According to scalar-relativistic r2SCAN, an isolated pair of neutral Ge and Se atoms (lowest electronic state found) has an E(HOMO) at a distance of 1.2 Å of -4.65 eV, an E(HOMO) at a distance of 1.3 Å of -5.07 eV, an E(HOMO) at a distance of 1.4 Å of -5.45 eV, an E(HOMO) at a distance of 1.5 Å of -5.79 eV, an E(HOMO) at a distance of 1.6 Å of -6.08 eV and an E(HOMO) at a distance of 1.8 Å of -6.54 eV.
At the ωB97M-V//ωB97X-D3(BJ) level, the gas-phase dissociative ionization e⁻ + Fe(CO)4(NH3) → Fe(CO)4⁺ + NH3 + 2 e⁻ (remark: not checked against measurements; far from the other functionals; the double hybrid and the other functionals disagree; a ground state's spin is unsure) shows a thermodynamic energy threshold E_thr at 0 K of 7.83 eV.
According to r²SCAN, a boron-for-beryllium substitution paired with hydrogen in an interstitial position (B_Be–H_i) in wurtzite BeO (charge -2, C1 symmetry, atom: the defect's B, with 1 H, 2 O and 2 Be as neighbours) has an Einstein frequency along the stiffest axis (all other atoms fixed) of 1067 cm⁻¹, a middle principal Einstein frequency of the atom with the rest of the lattice held fixed of 833 cm⁻¹ and a single-atom vibrational frequency in the softest direction with all other atoms frozen of 609 cm⁻¹.
At the B2GP-PLYP-D3(BJ)//ωB97X-D3(BJ) level, the gas-phase dissociative electron attachment e⁻ + RhF2(NH2) → RhF(NH2) + F⁻ (remark: not checked against measurements; a ground state's spin is unsure) shows a thermodynamic energy threshold E_thr at 0 K of 0.09 eV.
According to transition-state theory on ωB97M-V//r2SCAN+rVV10, the reaction O-[C4H12NSi]* + RuCp2 → O-Ru(C5H5)* + [C4H12NSi]C5H5 (RuCp2 = bis(cyclopentadienyl)ruthenium) at a full inhibitor layer of bis(dimethylamino)dimethylsilane (bound by SiMe2(NMe2)2 + H* → SiC4H12N* + C2H7N; 2.1 per nm²) on a-SiO2 (4.1 OH/nm²) (lateral cell area 1.45 nm², under 10 Pa of gas) (remark: not checked against measurements; a higher saddle may lie on the way; from a constrained structure, not a true saddle; one patch of a glass that a learned potential made; the slab has a lower form; with estimated vibrations) has a base-10 logarithm of the per-site net rate in s⁻¹ at 150 °C, assuming no competing reactions of -42.4, a base-10 logarithm of the per-site net rate in s⁻¹ at 250 °C, assuming no competing reactions of -34.4 and a base-10 logarithm of the per-site net rate in s⁻¹ at 350 °C, assuming no competing reactions of -29.0.
At the rev-vdW-DF2 on r2SCAN+rVV10 geometries level, one HCl molecule in vitreous Si4O5N2 (lowest-energy interstitial site of one cell, centre 2.76 Å from the nearest pristine host atom, shortest contact with the host H···O 1.61 Å) (remark: not checked against measurements; a learned potential made the glass; for the intact gas, which may also react with the glass) shows a solution energy E_sol (gas-phase reference, negative = bound) of -0.21 eV.
At the LDA on PBEsol geometries level, randomly distributed Ge_Si substitutional defects in MoSi2 (space group I4/mmm, No. 139) (c = 3.2/100 per lattice site, or 5% relative to Si sites only) shows a Fermi-level DOS per atom of 0.088 states/(eV atom).
At the transition-state theory on optB88-vdW//r2SCAN+rVV10 level, the reaction Hf(NMe2)4 → C8H23HfN4* + H* (by C-H scission; Hf(NMe2)4 = tetrakis(dimethylamido)hafnium) at a full inhibitor layer of butylphosphonic acid (bound by BuPO3H2 → PC4H10O3* + ½ H2; 5.7 per nm²), less one molecule per cell, on clean ruthenium (0001) surface (lateral cell area 1.57 nm², under 10 Pa of gas) (remark: not checked against measurements; from a constrained structure, not a true saddle; the reference layer relaxed to a lower form; with estimated vibrations) shows a log10 of the rate constant from the adsorbed state in s⁻¹ at 250 °C of -33.6.
At the harmonic transition-state theory on r2SCAN+rVV10//rev-vdW-DF2 level, the surface dissociation step CH2CHNH* + * → CH2CHN* + H* on Al/Ni-terminated NiAl(110) (remark: the same calculation in rev-vdW-DF2 missed its lab check on barriers) shows a log10 k_f(200 °C) in s⁻¹ of 2.6, a log10 k_f(300 °C) in s⁻¹ of 4.7, a log10 k_f(400 °C) in s⁻¹ of 6.2 and a log10 of the backward rate constant in site⁻¹ s⁻¹ at 300 °C and unit coverages of 2.2.
At the rev-vdW-DF2//r2SCAN+rVV10 level, the reaction Zr(NMe2)4 → C8H23N4Zr* + H* (by C-H scission; Zr(NMe2)4 = tetrakis(dimethylamido)zirconium) on clean cobalt (0001) surface (surface cell area 0.84 nm²) (remark: not checked against measurements) shows a reaction energy before product desorption, relative to the separated reactants, with the surface annealed of -2.54 eV.
At the LC-ωPBE-D3(BJ)/SMD//B3LYP-D4 level, the aqueous cleavage of the In-P bond of In(OH)2(H2O)-PH2 (a cluster model of InP) by water (helped by NH3) (3 further explicit waters, etchant at 1 mol/L, hydrolysis) (remark: this method missed its lab check; the change with temperature is unreliable; the metal has fewer neighbors than in many solids, so may react far more easily than its film; the metal may hold too few waters; ωB97M-V's barriers on metals are below measured ones) shows a decadic logarithm of the Eyring–Polanyi rate per bond in s⁻¹ at 80 °C with etchant at 1 mol dm⁻³ of -1.4.
At the r2SCAN+rVV10//rev-vdW-DF2 level, the reaction TiF4* + SiI3* → TiF3* + SiFI3* on Si-terminated C49-TiSi2(021) (axes a < c < b) (remark: this method puts whole depositions too far uphill; the surface itself rearranges; an adsorbate has partly split) shows an energy change of the surface reaction, each species adsorbed on its own of -0.35 eV.
According to r²SCAN, an In atom (bonded to 6 O; to 5 O without the defect; 3.60 Å from the defect) at an O vacancy (charge 0; the missing O was bonded to 3 In and 1 Ga; nearest metals In at 2.0 Å, In at 2.1 Å, In at 2.3 Å, Ga at 2.6 Å and In at 3.5 Å) in amorphous multicomponent oxide with In, Ga and Zn cations in a mole ratio of 5:1:3 (remark: such values missed their lab check, which had only other elements; a learned potential made the glass; it may ionize in a larger cell) has a ¹¹⁵In quadrupolar coupling constant C_Q of -317 MHz and a η (EFG) of 0.27.
According to scalar-relativistic MP2, an isolated pair of neutral Br and Zr atoms (lowest electronic state found, classical scattering by the repulsive part of the potential, by centre-of-mass energy) (remark: not checked against measurements; less sure, as one determinant describes the pair poorly) has a transport cross section at 100 eV of 4.83 Å², a transport cross section at 300 eV of 2.95 Å², a transport cross section at 1000 eV of 1.54 Å² and a transport cross section at 3000 eV of 0.815 Å².
At the r2SCAN+rVV10 level, the reaction [C5H7O2]* + Hf(NMe2)4 → NMe2* + [C5H7O2]Hf(NMe2)3* (Hf(NMe2)4 = tetrakis(dimethylamido)hafnium) at a full inhibitor layer of acetylacetone (enol) (bound by Hacac → C5H7O2* + ½ H2; 3.3 per nm²), less one molecule per cell, on clean molybdenum (110) surface (surface cell area 1.54 nm²) (remark: not checked against measurements; the reference layer relaxed to a lower form) shows a TS energy relative to separated reactants of 0.19 eV, an activation energy from the adsorbed state of 1.02 eV and a reaction energy from the separated reactants to the adsorbed products of -0.23 eV.
At the r²SCAN level, oxygen vacancy (V_O) in amorphous gallium zinc oxide with Ga:Zn = 1:2 (sample #6 (156 atoms), Fermi level at the CBM, relative to ½O2) (remark: a learned potential made the glass; not checked against measurements) shows a formation energy at the most stable site in charge state +2 of 3.16 eV.
According to r²SCAN, yttrium-doped wurtzite AlN (16.7% of cation sites) ((0001) film, biaxial strain ε = -2%, one Al40Y8N48 quasirandom cell, no domain walls) (remark: not checked against measurements) has a piezoelectric modulus e33 of 1.33 C m⁻², a piezoelectric modulus e31 of -0.80 C m⁻², a piezoelectric modulus e15 of -0.55 C m⁻² and a thin-film piezoelectric stress constant e31,f (clamped) of -1.30 C m⁻².
At the detailed balance with unit sticking on r2SCAN+rVV10//rev-vdW-DF2 level, cyclo-CH2CHCHCH2CHCHCHCH adsorbed on Cu(111) (remark: the same calculation in rev-vdW-DF2 missed its lab check on binding energies) shows a base-10 logarithm of the desorption rate constant in s⁻¹ at 200 °C of 3.5, a base-10 logarithm of the desorption rate constant in s⁻¹ at 300 °C of 5.9 and a base-10 logarithm of the desorption rate constant in s⁻¹ at 400 °C of 7.6.
According to HSE, a native gallium interstitial (Ga_i) in β-Ga2O3 (space group C2/m, No. 12) (spin magnetic moments of 1 and 0 μB in charge states +2 and +1, respectively) (remark: one charge is never the lowest (negative U)) has an E(+/2+) - E_VBM of 3.52 eV and an E_CBM - E(+/2+) of 0.69 eV.
According to r2SCAN+rVV10, a surface Ga atom (bonded to 4 O, and to O of the adsorbate; 2.2 Å below the adsorbate-free surface's top heavy atom) beside intact adsorbed MoO2Cl2 on clean surface of InGaZnO4 in the amorphous phase (at a coverage of 0.86/nm²) (remark: one small patch, and a learned potential made the glass; partly dissociated, with a bond stretched by over 18%; at best metastable, as a reacted form is lower) has a minimum bond distance r_min(Ga–O) of 1.81 Å, a largest bonded Ga–O distance of 1.94 Å and a d(Ga–O_ads) of 2.21 Å.
At the LAK on r2SCAN geometries level, an In atom (bonded to 5 O at 2.05 to 2.23 Å) in amorphous multicomponent oxide with In, Ga and Zn cations in a mole ratio of 4:1:1 (pristine structure from quench run 1) (remark: such values missed their lab check, which had only other elements; a learned potential made the glass; the sign means little, as η is near 1) shows a ¹¹⁵In quadrupolar coupling constant C_Q of 303 MHz.
At the RPBE level, Mn 6-atom cluster supported on TiN(111) with a complete NH layer occupying the next layer of N sites (lowest-energy structure found, unreacted with the surface) (remark: the same calculation in r2SCAN+rVV10 missed its lab check; a larger cell may hold a lower, longer shape; rests on an intact structure that is metastable against reacting with the surface; an idealized termination) shows an E_b = [n E_adatom/slab − E_cluster/slab − (n − 1) E_slab]/n of 0.17 eV, a binding energy of one atom to the rest of the adsorbed cluster, relative to an isolated adatom (positive if bound) of 0.64 eV, an E_b/n relative to isolated gas-phase atoms (positive = bound) of 1.71 eV, a dissociation energy into adsorbed 4-atom and 2-atom clusters of 0.12 eV and a dissociation energy into adsorbed 3-atom and 3-atom clusters of 0.33 eV.
According to GGA-PBEsol, interfacial Mg in the Cu(111)/SiO2(0001) coincidence interface (crystalline SiO2, α-quartz structure, O-terminated) (0.66 nm² of interface per solute atom, surface cell ratio 4:1, relative rotation 0°, residual SiO2 strain 2.8% / 2.8%) (remark: not checked against measurements; an idealized interface, with no sites tried inside the SiO2) has a minimum segregation energy over all sites, relative to a substitutional site in bulk Cu (negative if bound) of -3.00 eV.
At the optB88-vdW//rev-vdW-DF2 level, CH2C(CH)CH2 on Al-terminated RuAl(100) (remark: the same calculation in rev-vdW-DF2 missed its lab check) shows a formation energy w.r.t. CH4(g) + H2(g) of 3.36 eV.